At the optB88-vdW level, Cs2SeI6 (Fm-3m) shows a polycrystalline shear modulus in the Voigt-Reuss-Hill approximation of 7.07 GPa, a polycrystalline Young's modulus (Hill) of 18.24 GPa, a C11 of 20.31 GPa, a C12 of 11.53 GPa and a C44 of 9.73 GPa.
At the PET-OMat-S (machine-learned potential) level, CaNiSi2 (Cmcm) shows a polycrystalline shear modulus in the Voigt-Reuss-Hill approximation of 48.66 GPa, a polycrystalline Young's modulus (Hill) of 123.8 GPa, a Hill-averaged Poisson ratio of 0.273, an aggregate compressional wave velocity VP of 6.399 km/s, an aggregate shear-wave velocity VS of 3.578 km/s and an elastic Debye temperature θD of 461.9 K.
According to PET-OMat-S (machine-learned potential), MnFeSn2 (P4/mmm, No. 123) (remark: not the ground state) has a polycrystalline shear modulus in the Voigt-Reuss-Hill approximation of 35.71 GPa, a polycrystalline Young's modulus (Hill) of 97.98 GPa, a C11 of 169.3 GPa, a C12 of 111.4 GPa, a C13 of 97.05 GPa and a C33 of 200.2 GPa.
At the PET-OMat-S (machine-learned potential) level, Co4PtCu (P-6, No. 174) shows a polycrystalline shear modulus in the Voigt-Reuss-Hill approximation of 78.63 GPa, a polycrystalline Young's modulus (Hill) of 207.1 GPa, a C11 of 308.0 GPa, a C12 of 154.8 GPa, a C13 of 111.6 GPa and a C33 of 324.1 GPa.